With SCAN, we obtain for InLa₂ScSe₆ [Pm, No. 6] a calculated bandgap of 1.19 eV.
With HSE, we obtain for an antimony-for-selenium substitution (Sb_Se) in ordered PbSnSe₀.₅Te₁.₅ [P1, No. 1] (substituted fraction x = 1/4) (remark: doubtful: it includes the strain energy of another functional's geometry) a ΔE_sub of 1.38 eV.
Calculations on a neutral Pt vacancy in Fe2Co2PtNi3 [Pmm2] (32-atom cell, from the pure elements) with optPBE-vdW (remark: doubtful: it includes the strain energy of another functional's geometry) yield an E_form of 1.80 eV.
Calculations on GeLaZn [I4̄m2, No. 119] with MACE-MPA-0 (machine-learned potential) yield a K0 of 66 GPa.
With HISS, we obtain for Bi₂CaPd₄ [P4₂/mnm, No. 136] a density of states within about 0.4 eV of the Fermi energy of 0.375 states/eV per atom.
Calculations on the (010) surface of V5Ir [Cmmm] (12.5 Å film) with r²SCAN yield a surface energy of 3.29 J/m2.
Calculations on Mn2Co2Ni2Au2N [Fmmm] with optB88-vdW yield a net spin moment of 1.01 μB/atom.
Calculations on the (101) surface of Ru2Co2CuAl5 [P4/mmm] (11.6 Å film) with HSE yield a density of states within about 0.2 eV of the Fermi energy of 0.201 states/eV per atom and a largest local spin magnetic moment μ_spin of 1.998 μ_B.